DFT results

We ran r²SCAN-D4//ωB97X-D3(BJ) on the gas-phase dissociative ionization e⁻ + Zr(NMe2)4 → Zr(NMe2)3⁺ + NMe2 + 2 e⁻ (remark: not checked against measurements) and found that its thermochemical threshold at 0 K is 8.66 eV.

When substitutional Co on Si sites at the (011) twin boundary in C54 TiSi2 (3.53 solute atoms nm⁻², cell setting with a shortest and c longest) is calculated with LDA (remark: the functionals differ on the solute's moment), the magnetic moment of the Co solute is 0.00 μ_B.